Calculated properties

Formula; Symmetry; Functional; Remark; Result
Ti5In3; Cmmm; PET-OMAD-S (machine-learned potential); -; "shear modulus (Hill average) 40.25 GPa; Young's modulus (Hill average) 106.8 GPa; Poisson's ratio (Hill average) 0.326; longitudinal speed of sound in a polycrystal 4.818 km/s; transverse speed of sound in a polycrystal 2.447 km/s; elastic Debye temperature 311.4 K"
Mg3MoO6; C2/m; PET-OMAD-S (machine-learned potential); -; "shear modulus (Hill average) 80.52 GPa; Young's modulus (Hill average) 202.1 GPa; Poisson's ratio (Hill average) 0.255; longitudinal speed of sound in a polycrystal 7.674 km/s; transverse speed of sound in a polycrystal 4.403 km/s; elastic Debye temperature 663.1 K"
LiFeSe2; I-42d; MACE-MPA-0 (machine-learned potential); not the ground state; "shear modulus (Hill average) 7.79 GPa; Young's modulus (Hill average) 21.43 GPa; elastic constant C11 36.16 GPa; elastic constant C12 27.40 GPa; elastic constant C13 25.43 GPa; elastic constant C33 31.23 GPa"
K2LiMnH6; P-3m1; LDA; -; "shear modulus (Hill average) 11.74 GPa; Young's modulus (Hill average) 29.43 GPa; elastic constant C11 45.36 GPa; elastic constant C12 14.22 GPa; elastic constant C13 -2.15 GPa; elastic constant C33 68.47 GPa"